Computed values

crystal  symmetry  functional  ΔHf [eV/atom]
Sr5CoP4  Cmmm  r2SCAN meta-GGA  -1.02
TiTcO4  I4_1md  HSE06 hybrid DFT  -2.38
Sr8Ru4WTeO24  C2/m  r2SCAN meta-GGA  -2.24
YBiIn2O6  Pbcm  r²SCAN+rVV10  -2.26
MoBeB  P6_3/mmc  r2SCAN meta-GGA  -0.41
TlInO4H2  R-3m  r²SCAN+rVV10  -1.22
Nd2Mn2AlGeSi2  Amm2  r2SCAN meta-GGA  -0.66
BaCaAu2As2  Pnnm  r2SCAN meta-GGA  -1.00